First-principles data

PET-OMat-S (machine-learned potential) gives Co3Pt2Ni3 (R3m) a formation energy per atom of 0.0 eV atom⁻¹.